Ba2SrCl6 in P-62m; TASK; calculated band gap: 6.45 eV
MgCN2 in R-3m; HSE06 hybrid DFT; calculated band gap: 1.62 eV
LiInSi2O6 in C222; HSE06 hybrid DFT; calculated band gap: 5.28 eV
Sr2SCl2 in P-3m1; rVV10 (remark: doubtful: it relaxed to a cell whose proportions differ from the given one's by over 8%); calculated band gap: 3.66 eV
LiCuGa2Se4 in I-42m, +1% uniaxial strain along [100]; mBJ; calculated band gap: 1.22 eV
BaInSi2Ge in Imm2; HSEsol; calculated band gap: 0.00 eV
LiMn3S4F2 in P-3m1, +1% uniaxial strain along [11-20]; PBEsol+DMFT; calculated band gap: 0.00 eV
Ni6AlSi in P4/mmm; HSE06 hybrid DFT; calculated band gap: 0.00 eV